Q: What does GGA-PBEsol give for Mn<sub>3</sub>FeGe<sub>2</sub>F<sub>12</sub> (C2) (on the lattice of Mn3FeSn2F12)?
A: The largest atomic spin magnetic moment is 4.256 μ_B.

Task: estimate the r²SCAN result for UAuP<sub>2</sub> (I4/mmm) (remark: doubtful).
Answer: largest atomic spin magnetic moment 1.475 μ_B

Q: What does v2-sregTM give for Rb₂UBr₆ (Fm-3m)?
A: The largest atomic spin magnetic moment is 2.107 μ_B.

Q: What does GGA-PBEsol give for MnRh<sub>2</sub>Ga (Fm-3m) (spins up-up-down-down)?
A: The largest atomic spin magnetic moment is 3.518 μ_B, the energy relative to the solution from a ferromagnetic initial guess is 49.41 meV per Mn atom and the density of states N(E) averaged over approximately E<sub>F</sub> ± 0.4 eV is 0.693 states/eV per atom.